{"compound": "cesium scandium sulfide CsScS2", "space_group": "P6_3/mmc, hexagonal", "method": "GGA-PBEsol", "effective mass of electrons [m₀]": 0.53}
{"compound": "Ta2FeZn intermetallic", "space_group": "P4/mmm, tetragonal", "method": "LDA", "elastic modulus C13 [GPa]": 174.2, "elastic modulus C33 [GPa]": 292.1, "elastic modulus C44 [GPa]": 119.8, "Poisson's ratio (Voigt–Reuss–Hill average)": 0.324, "isotropic aggregate V_P [km/s]": 4.947, "isotropic aggregate V_S [km/s]": 2.523}
{"compound": "MoOBr4", "space_group": "I4, tetragonal", "method": "optPBE-vdW", "enthalpy of formation [eV/atom]": -1.14}
{"compound": "BeZn2Te2Se", "space_group": "Cm, monoclinic", "method": "PET-MAD-S 1.6 (machine-learned potential)", "mean atomic volume [Å3/atom]": 24.6}
{"compound": "ZrTaHf6", "space_group": "Amm2", "method": "r²SCAN", "Debye temperature derived from elastic moduli [K]": 206.7}
{"compound": "Ba2Zn7Sn intermetallic", "space_group": "P-4m2, tetragonal", "system": "on the lattice of Ba2Zn7Al", "method": "r²SCAN", "nearest-neighbor distance averaged over all atoms [angstrom]": 2.801, "mean distance between the tin site and the 4 closest atoms [angstrom]": 2.725}
{"compound": "C4H5I3O3", "space_group": "P-1, triclinic", "system": "at 6 GPa", "method": "r2SCAN+D3(BJ)", "remark": "doubtful", "direction-averaged hole mass m_h (harmonic mean) [m₀]": 1.722}
{"compound": "barium tantalum sulfide BaTa2S6", "space_group": "C2/m, monoclinic", "method": "HSE", "enthalpy of formation [eV/atom]": -1.24}